Calculated properties

According to HSE06 ΔSCF on r²SCAN+rVV10 geometries, a surface Hf atom (bonded to 5 O, and to N of the adsorbate; 0.8 Å below the adsorbate-free surface's top heavy atom) beside reacted SiH(NMe2)3 (split into C4H13N2Si (on Hf and O) and C2H6N (on Hf)) on pristine monoclinic HfO2(001) (surface coverage 0.95 nm⁻²) (remark: its lab check passed, but had no case like this; the surface is metastable, as it has a lower form; other products may be lower; less sure for a transition metal in a compound) has a core-level Hf 4f7/2 binding-energy shift (relative to the substrate's own line) of -0.17 eV.